DFT results

monoclinic HfO2 (space group P21/c), S on O's site next to a vacancy of O; DFT (r2SCAN) (remark: S_O–v_O(+8) is lower with its parts further apart; S_O–v_O(+8) has rearranged away from the named sites; S_O–v_O(+8) may not be converged; the host may rearrange around S_O–v_O(+8); a level of S_O–v_O may be missing); metastable transition level ε(8+/7+) measured from the VBM: 0.39 eV